Task: estimate the PBEsol on HSE06 geometries result for technetium at a substitutional site in diamond cubic silicon (+1 charge state, spin-1, nearly tetrahedral (T$_{d}$)) (remark: not fully relaxed; another electronic state than HSE06's; not a gapped ground state in this method).
Answer: sum of Si atomic spin populations 1.50 electrons and sum of Tc atomic spin populations 0.50 electrons